Calculated properties

Calculations on a 5-layer stack of H-MoTe2 in AbA CaC AbA CaC AbA stacking (sites lettered from the bottom, anions in capitals) with rev-vdW-DF2 (remark: not checked against measurements) yield a spacing between the facing atomic planes of layers 1 and 2 (from the bottom) of 3.443 Å, a spacing between the facing atomic planes of layers 2 and 3 (from the bottom) of 3.446 Å, a spacing between the facing atomic planes of layers 3 and 4 (from the bottom) of 3.446 Å and a spacing between the facing atomic planes of layers 4 and 5 (from the bottom) of 3.443 Å.